DFT results

hexagonal SrZn5 in P6/mmm, #191
functional: anisotropic Eliashberg theory in r2SCAN
Tc (anisotropic Eliashberg, r2SCAN): 0.8 K

tetragonal Li2ZnSiTe4 in I-42m, #121
functional: G₀W₀@r2SCAN
fast impact-ionisation onset E_onset (electrons, G0W0): 6.54 eV
calculated Eg (G0W0, as used in the ionization rates): 2.34 eV
G0W0 onset of fast hole-initiated impact ionisation: 4.7 eV
G0W0 quasiparticle lifetime of electrons 15 eV above the conduction band minimum: 0.60 fs

Na2InAlTe4 in I-4
functional: HSE06
enthalpy of formation: -0.78 eV/atom

LiNiMnO4 in Imma
functional: r2SCAN+U
largest atom-resolved magnetic moment: 2.64 Bohr magnetons
saturation magnetization: 0.70 T
energy change from FM to the most stable non-FM ordering: 4 meV per magnetic atom

hexagonal Ti2ZnN in P63/mmc, #194, spin-orbit: if heavy
functional: linear response in r2SCAN
electron-phonon coupling constant λ: 0.46

tetragonal Pr9Ga4 in I4/m, #87
functional: r2SCAN, with independent particles
optical constant k of the film at 193 nm: 1.87
n_film(193 nm): 1.05
layer thickness d (OD = 3, λ = 193 nm): 60 nm

orthorhombic WPd2(110) slab in Immm, #71
functional: PBEsol
surface energy σ: 2.32 J/m^2

trigonal NaHf3S6 in P-3m1, #164
functional: r2SCAN+rVV10
bulk elastic modulus: 46 GPa

trigonal Mg3Se2S in P-3m1, #164
functional: HSEsol
magnetization M: 0.00 μB/atom

1:2 ordered perovskite Ba3MgNb2O9, start: r²SCAN
functional: GW (G₀W₀@r2SCAN)
calculated E_gap: 4.69 eV

hexagonal Sc10Ge3Sb3 in P-62m, #189
functional: the bands' velocities (r2SCAN, with PBEsol's spin-orbit correction)
Drude plasma frequency from r2SCAN, SOC-corrected where applicable: 2.18 eV

chalcopyrite CdSiAs2 in I-42d, #122, temperature: 300
functional: PBEsol
c-axis lattice thermal conductivity at 300 K (BTE, PBEsol): 5.89 W/mK

hexagonal Sb2Te in P-3m1, #164, wavelength: 633, thickness: 10
functional: r2SCAN+rVV10
remark: only rough, in a semimetal
middle principal plasma frequency normalised by the highest: 1

orthorhombic CsBrF4 in Immm, #71
functional: HSE06+D3
enthalpy of formation: -1.69 eV/atom

tetragonal PdPtTe in P4/nmm, #129
functional: G₀W₀@r2SCAN
G0W0 electron lifetime at 2 eV: 6.7 fs
G0W0 electron inelastic mean free path at 2 eV: 4.2 nm
G0W0 electron inelastic mean free path at 5 eV: 1.3 nm
quasihole lifetime at 2 eV from one-shot GW: 3.7 fs
hole IMFP at 2 eV (G0W0): 0.7 nm

triclinic Ba3Si2B6O16 in P-1, #2
functional: r2SCAN
density: 4.22 g cm⁻³
decomposition energy ΔEd (compound minus competing phases): -18 meV atom⁻¹
E_coh per atom: 6.60 eV/atom

tetragonal Sr7Bi3O2 in I4/mmm, #139
functional: r2SCAN+rVV10
average volume per atom: 29.7 Å³ per atom

AlCl3 in C2/m, (20-1) surface
functional: r2SCAN+rVV10
surface energy σ: 0.13 J/m^2

MgZrI6 in P-31c
functional: r2SCAN+rVV10
electron DOS mass: 6.08 m_e
hole DOS mass: 2.24 m_e
smallest splitting between the lowest and next conduction bands near the conduction band minimum: 0.00 eV
electron effective mass in the lightest direction: 1.64 m_e
largest principal value of the conduction-band effective mass tensor: 9.91 m_e
absolute CBM offset between spin channels: 0.00 eV

tetragonal CuIn2AsTe2 in I-4m2, #119
functional: r2SCAN+rVV10
bulk elastic modulus: 55 GPa

Pt4SeS3 in P-4m2
functional: r2SCAN+rVV10
magnetization M: 0.00 μB/atom

orthorhombic CaSn2O5 in Pbam, #55
functional: r2SCAN with independent particles and HSE06's gap, at long wavelengths
IPA birefringence Δn(0) in the static limit: 0.066
index of refraction n(λ → ∞) at the independent-particle level: 1.87

hexagonal CeMgCu2 in P63/mmc, #194
functional: r2SCAN
calculated E_gap: 0.00 eV

orthorhombic Th3Mn in Cmcm, #63
functional: r2SCAN
largest atom-resolved magnetic moment: 3.68 Bohr magnetons
saturation magnetization: 0.00 T
modulus of the electron spin polarization P(EF): 0.00 %
energy change from FM to the most stable non-FM ordering: -10 meV per magnetic atom